Simulation summary

[PBEsol] Sc2Ni2SnTe (R3m): elastic constant C33 = 192.4 GPa, elastic constant C44 = 67.55 GPa
[optB88-vdW] Ge2Sb2Se5 (Cm), +1.6% biaxial strain in the (010) plane, other dimensions held: energy relative to the unstrained cell = 3.059 meV/atom, mean in-plane stress, positive in tension = 1.013 GPa
[PBEsol] Ga2PSb (P-4m2), +1% biaxial strain in the (001) plane (remark: doubtful: the gap is so narrow that the bands may be crossed or inverted): theoretical smallest direct gap = 0.078 eV
[HSE06@PBE] BiSbSe3, sheet (remark: doubtful): ionization potential = 5.86 eV
[PBE] MoSeO4 (P2/m), external pressure of 7.5 GPa: net magnetic moment = 0.00 μB per atom
[LDA] ScInO3 (Cm): mean electron effective mass = 0.38 electron masses
[GFN1-xTB (tight binding)] α-Si3N4 (P31c), -1.5% biaxial strain in the (10-10) plane: energy relative to the unstrained cell = 5.593 meV/atom, mean in-plane stress, positive in tension = -5.324 GPa
[TPSS] La2CoO4 (Cmce), initial space group Cmc21: largest spin moment on one atom = 1.182 μB [measured: ordered moment 2.9 μB (for Co)]